Calculated properties

compound; space group; method; volume [Å³/atom]
Mn2Nb2O9; C2/m; r2SCAN+U; 10.8